Calculated properties

Within binary-encounter-Bethe (BEB) theory on G0W0 levels//ωB97X-D3(BJ), gaseous AlF3(C2H4) (name: (ethylene)trifluoroaluminium) (remark: not checked against measurements) is found to have a total electron-impact ionization cross section at 15 eV of 0.178 Å², a total electron-impact ionization cross section at 20 eV of 1.97 Å², a total electron-impact ionization cross section at 30 eV of 5.40 Å², a total electron-impact ionization cross section at 50 eV of 8.87 Å², a total electron-impact ionization cross section at 70 eV of 10.1 Å² and a total electron-impact ionization cross section at 100 eV of 10.5 Å².